Simulation summary

| compound | symmetry | theory | result |
|---|---|---|---|
| monoclinic Cs₂TiBr₄Cl₂ | #12 | r²SCAN+rVV10 | normalized first moment of the occupied Cl 3p projected density of states about the VBM -2.02 eV |
| Ba2PtGaAl2 | P4mm | r2SCAN meta-GGA | distance between the nearest platinum and aluminum atoms 2.52 Å; distance between the nearest gallium and aluminum atoms 2.71 Å; distance between the nearest barium and gallium atoms 3.33 Å; distance between the nearest barium and platinum atoms 3.45 Å |
| monoclinic Cs₂Na₃TlO₄ | #14 | r2SCAN meta-GGA | valence-band hole effective mass at an angle of 5° to c 2.3 m_e; hole effective mass at 5° from the a* axis 8.0 m_e; effective hole mass parallel to b 47 m_e |
| Zr4Co3Cu | Pmm2 | r2SCAN meta-GGA | magnetization M 0.0 μB/atom |
| rhombohedral PbSeBr₆ | #148 | r²SCAN+rVV10 | calculated SOC-corrected minimum direct gap 1.16 eV |
| tetragonal TlAg₂GaTe₄ | #82 | r²SCAN+rVV10 | energy above the convex hull 47 meV/atom; cohesive energy 2.92 eV atom⁻¹; theoretical density 6.43 g/cc; energy of formation including the spin-orbit interaction -0.202 eV atom⁻¹ |
| hexagonal Y₃RhIr₂Sn₃ | #189 | r2SCAN meta-GGA | density of states at the Fermi level with spin-orbit coupling 0.48 per eV per atom |
| orthorhombic YNiAl | #57 | r2SCAN meta-GGA | distance between the nearest nickel and aluminum atoms 2.52 Å; distance between the nearest yttrium and nickel atoms 2.84 Å |
| Sc6PS5 | C2/m | r2SCAN meta-GGA | ħω_p (intraband, unscreened) 4.35 eV; minimum Drude plasma frequency over polarization directions 3.79 eV; lowest bulk plasmon energy 2.44 eV; width of the transparent window on the high-energy side of the plasmon 0.00 eV; −Re(ε)/Im(ε) at a wavelength of 633 nm 1.5; total solar absorptance of an opaque surface 37 % |
| monoclinic Ra₃NBr₃ | #12 | r²SCAN+rVV10 | main component Vzz of the EFG tensor at N 1.44 ×10²¹ V/m²; electric field gradient asymmetry η at the nitrogen nucleus 0.17; N quadrupolar coupling constant CQ (absolute value) 0.713 MHz; highest nuclear quadrupole resonance frequency of nitrogen 0.565 MHz |
| orthorhombic CaU₃P₄ | #65 | r2SCAN meta-GGA | main component Vzz of the EFG tensor at Ca 0.48 ×10²¹ V/m²; electric field gradient asymmetry η at the calcium nucleus 0.05; Ca quadrupolar coupling constant CQ (absolute value) 0.469 MHz; highest nuclear quadrupole resonance frequency of calcium 0.101 MHz |
| La2Ni4GeP3 | P4mm | r2SCAN meta-GGA | bandwidth of hyperbolic dispersion 0.00 eV; average interband ε₂ between 800 and 2500 nm 26 |